Compound, Symmetry, Case, Functional, Remark, Result
ReS4W, -, "free-standing 2D crystal, -1% uniaxial strain along a shortest lattice vector", r²SCAN, -, work function φ 4.26 eV
orthorhombic NaO6Sn2Sr, "Cmmm, orthorhombic", on the lattice of NaSrNb2O6, LDA, doubtful, N(E) within ~0.2 eV of E_F 0.625 states/eV per atom
ScInAl2N4, P3m1, -3% biaxial strain in the (10-10) plane, CHGNet 0.3.0 (machine-learned potential), -, volume per atom 12.6 Å³ per atom
orthorhombic FeMnNi4Pt2, "Pmmm, orthorhombic", -, LDA, -, unit-cell parameter a 3.587 Å; b-axis lattice constant 3.611 Å; c-axis length 7.223 Å; volumetric mass density 13.06 g/cm³; mean distance to the closest neighbouring atom 2.532 Å